DFT results

Cs₂PtH₆ [Fm3̄m, cubic] was studied in PBEsol, where its Hill shear modulus equals 5.58 GPa, its polycrystalline Young's modulus (Hill) equals 14.83 GPa, its elastic stiffness coefficient c11 equals 21.77 GPa, its elastic stiffness coefficient c12 equals 10.66 GPa and its elastic stiffness coefficient c44 equals 5.60 GPa.
TiSi2-type RuAl₂ was studied in r2SCAN, where its Hill shear modulus equals 115.7 GPa, its polycrystalline Young's modulus (Hill) equals 287.5 GPa, its energy relative to the I4/mmm phase equals -19.72 meV per atom, its isotropic Poisson ratio (VRH) equals 0.242 and its polycrystalline longitudinal elastic wave velocity v_l equals 7.377 km s⁻¹.
Within SevenNet-l3i5 (machine-learned potential), CsBiSTe [R3m] is found to have a Hill shear modulus of 10.50 GPa, a polycrystalline Young's modulus (Hill) of 27.71 GPa, an elastic stiffness coefficient c11 of 39.88 GPa, an elastic stiffness coefficient c12 of 20.74 GPa, an elastic stiffness coefficient c13 of 16.56 GPa and an elastic stiffness coefficient c33 of 43.55 GPa.
Within PET-OMat-S (machine-learned potential), Nb2Mo4RhPt [Pmmm] is found to have a Hill shear modulus of 76.73 GPa, a polycrystalline Young's modulus (Hill) of 207.1 GPa, an isotropic Poisson ratio (VRH) of 0.349, a polycrystalline longitudinal elastic wave velocity v_l of 5.449 km s⁻¹, a S-wave velocity of the polycrystalline material of 2.623 km s⁻¹ and a Debye temperature (elastic) of 347.4 K.
CuAl4GaO8 [R3m] was studied in HSE06, where its Hill shear modulus equals 93.08 GPa, its polycrystalline Young's modulus (Hill) equals 242.8 GPa, its ω_max(Γ) of the simulation cell equals 806.8 1/cm, its isotropic Poisson ratio (VRH) equals 0.304, its polycrystalline longitudinal elastic wave velocity v_l equals 8.439 km s⁻¹ and its S-wave velocity of the polycrystalline material equals 4.476 km s⁻¹.
Within PET-OMAD-S (machine-learned potential), ScSbSe₃ [P2₁/m, monoclinic] is found to have a Hill shear modulus of 15.78 GPa, a polycrystalline Young's modulus (Hill) of 39.25 GPa, an isotropic Poisson ratio (VRH) of 0.244, a polycrystalline longitudinal elastic wave velocity v_l of 3.047 km s⁻¹, a S-wave velocity of the polycrystalline material of 1.773 km s⁻¹ and a Debye temperature (elastic) of 195.9 K.
Within PET-OMat-S (machine-learned potential), CsRb₂Au₃ [P4/mmm, tetragonal] is found to have a Hill shear modulus of 6.90 GPa, a polycrystalline Young's modulus (Hill) of 17.26 GPa, an elastic stiffness coefficient c11 of 20.82 GPa, an elastic stiffness coefficient c12 of 6.96 GPa, an elastic stiffness coefficient c13 of 7.01 GPa and an elastic stiffness coefficient c33 of 20.41 GPa.
RbRhO₂ [R3̄m, rhombohedral] was studied in SevenNet-0 (machine-learned potential), where its Hill shear modulus equals 39.50 GPa, its polycrystalline Young's modulus (Hill) equals 104.2 GPa, its elastic stiffness coefficient c11 equals 182.7 GPa, its elastic stiffness coefficient c12 equals 78.19 GPa, its elastic stiffness coefficient c13 equals 48.28 GPa and its elastic stiffness coefficient c33 equals 156.4 GPa.